Simulation summary

Crystal  Symmetry  Theory  Remark  ω<sub>max</sub>(Γ) [1/cm]
GeSi<sub>6</sub>C<sub>7</sub>  #160  PET-OMAD-S (machine-learned potential)  without LO-TO splitting  891
FeB-type HfSi  Pnma  PET-OMAD-S (machine-learned potential)  without LO-TO splitting  395
Nb<sub>3</sub>Zr<sub>2</sub>N<sub>5</sub>  #166  PET-MAD-S 1.6 (machine-learned potential)  without LO-TO splitting  502
In<sub>2</sub>PSb  #156  SevenNet-l3i5 (machine-learned potential)  without LO-TO splitting  298
LuGaO<sub>3</sub>  #148  SevenNet-0 (machine-learned potential)  without LO-TO splitting  626
ZrNbSn<sub>2</sub>O<sub>6</sub>  #123  SevenNet-0 (machine-learned potential)  without LO-TO splitting  634
Al<sub>2</sub>GaBN<sub>4</sub>  #187  MACE-MPA-0+D3(BJ) (machine-learned potential)  doubtful: it relaxed to a cell whose proportions differ from the given one's by over 8%; without LO-TO splitting  950
Au<sub>7</sub>InO<sub>4</sub>  #12  MACE-MPA-0 (machine-learned potential)  without LO-TO splitting  499